When YScN2 (P3m1) (on the lattice of YAlN2) is calculated with GGA-PBEsol, the average distance from each atom to its closest neighbor is 2.048 Å and the ⟨d⟩ from the Sc site to its 4 NNs is 2.047 Å. We ran GGA-PBEsol on zinc-blende GaP (F-43m) (on the lattice of AlP) and found that its average distance from each atom to its closest neighbor is 2.368 Å and its ⟨d⟩ from the Ga site to its 4 NNs is 2.368 Å. We ran GGA-PBEsol on BaZn (Pm-3m) (on the lattice of BaHg) and found that its average distance from each atom to its closest neighbor is 3.540 Å and its ⟨d⟩ from the Zn site to its 8 NNs is 3.540 Å. When Ti<sub>2</sub>InB (P6<sub>3</sub>/mmc) (on the lattice of Ti2InC) is calculated with GGA-PBEsol, the average distance from each atom to its closest neighbor is 2.345 Å and the ⟨d⟩ from the B site to its 6 NNs is 2.146 Å. We ran GGA-PBEsol on Hg<sub>2</sub>ZnTe<sub>3</sub> (I-4m2) (on the lattice of Cd2ZnTe3) and found that its average distance from each atom to its closest neighbor is 2.726 Å and its ⟨d⟩ from the Hg site to its 4 NNs is 2.803 Å. We ran GGA-PBEsol on ZnS (F-43m) (on the lattice of ZnSe) and found that its average distance from each atom to its closest neighbor is 2.438 Å and its ⟨d⟩ from the S site to its 4 NNs is 2.438 Å. When OsSi (P2<sub>1</sub>3) (on the lattice of CoSi) is calculated with GGA-PBEsol, the average distance from each atom to its closest neighbor is 2.283 Å and the ⟨d⟩ from the Os site to its 13 NNs is 2.510 Å. When KInSe2 (I4/mcm) (on the lattice of TlInSe2) is calculated with GGA-PBEsol, the average distance from each atom to its closest neighbor is 2.812 Å and the ⟨d⟩ from the K site to its 10 NNs is 3.404 Å. We ran GGA-PBEsol on ordered GaP<sub>0.5</sub>As<sub>0.5</sub> (P3m1) (on the lattice of Al2PAs) and found that its average distance from each atom to its closest neighbor is 2.393 Å and its ⟨d⟩ from the Ga site to its 4 NNs is 2.414 Å. We ran GGA-PBEsol on VFeBi (F-43m) (on the lattice of VFeSb) and found that its average distance from each atom to its closest neighbor is 2.478 Å and its ⟨d⟩ from the Bi site to its 4 NNs is 2.478 Å. When bcc Mo (+4.5% shear strain between [001] and [110]) is calculated with GGA-PBEsol, the average distance from each atom to its closest neighbor is 2.653 Å, the minimum distance from Mo to its nearest neighbors is 2.653 Å and the maximum first-shell bond length around molybdenum is 2.768 Å. When CuRh (P-3m1) (on the lattice of RuRh) is calculated with GGA-PBEsol, the average distance from each atom to its closest neighbor is 2.619 Å and the ⟨d⟩ from the Cu site to its 12 NNs is 2.657 Å. When TiAl3 (P4/mmm) (on the lattice of CoAl3) is calculated with GGA-PBEsol, the average distance from each atom to its closest neighbor is 2.676 Å and the ⟨d⟩ from the Ti site to its 12 NNs is 2.694 Å. When 1T-NbTe<sub>2</sub> (P-3m1) (on the lattice of PdTe2) is calculated with GGA-PBEsol, the average distance from each atom to its closest neighbor is 2.757 Å and the ⟨d⟩ from the Nb site to its 6 NNs is 2.757 Å. We ran GGA-PBEsol on ordered AlAs<sub>0.5</sub>Sb<sub>0.5</sub> (P-4m2) (+1.5% biaxial strain in the (001) plane, other dimensions held) and found that its average distance from each atom to its closest neighbor is 2.558 Å, its minimum distance from As to its nearest neighbors is 2.527 Å and its maximum first-shell bond length around arsenic is 2.527 Å. We ran GGA-PBEsol on rutile RuO<sub>2</sub> (+1% uniaxial strain along [110], other dimensions held) and found that its average distance from each atom to its closest neighbor is 1.942 Å, its minimum distance from O to its nearest neighbors is 1.933 Å and its maximum first-shell bond length around oxygen is 1.982 Å.